(101) surface of α-cristobalite SiO2 with 4.9 Q³ silanols/nm², band of the bend of OH bonded to La and Si (the 2nd highest in wavenumber of 3 such; one mode per cell) at the reacting site before the step La-O-H* + Hf(NMe2)4 → La-O-Hf(NMe2)3* + HNMe2 (earlier: LaCp3 binds at O-H and loses Cp as CpH, then H2O replaces the grafted group's Cp with OH, releasing CpH (twice)), supercell cross-section 1.6 nm²; r²SCAN+rVV10 (remark: other bonds also changed, which the equation doesn't show); portion of the band attributable to the stated motion: 58 %
hydroxylated α-Al2O3(0001), with 15.3 bridging OH per nm², band of the Al-O stretch of OH bonded to two Al and Hf (mixed with the Al-O stretch of OH bonded to two Al; one mode per cell) at the reacting site after the step O-H* + O-Hf(OH)3* → (O)2Hf(OH)2* + H2O (earlier: HfCl4 binds at O-H and loses Cl as HCl, then H2O replaces the grafted group's Cl with OH, releasing HCl (three times)), 1.4 nm² cell; r²SCAN+rVV10 (remark: the product may have lower forms; less sure, as it couples to atoms that were held); portion of the band attributable to the stated motion: 54 %